When InMe3 adsorbed on bare Si(111), with adatoms and rest atoms (2×2) (coverage 0.65 per nm², reacted: split into InCH3 (on Si) and 2 × CH3 (on Si), 2 In-C bonds opened) is calculated with rev-vdW-DF2//r2SCAN+rVV10 (remark: the same calculation in r2SCAN+rVV10 missed its lab check; other products may be lower), the reactive adsorption energy from the gas (negative if exothermic) is -4.09 eV.

When Si2H6 adsorbed at the bare (001) face of monoclinic HfO2 (coverage 0.95 per nm², reacted: split into Si2H5 (on Hf and O) and H (on Hf), 1 Si-H bond opened) is calculated with ωB97M-V//r2SCAN+rVV10 (remark: not checked against measurements; the surface is metastable, as it has a lower form; other products may be lower), the reactive adsorption energy from the gas (negative if exothermic) is -2.21 eV.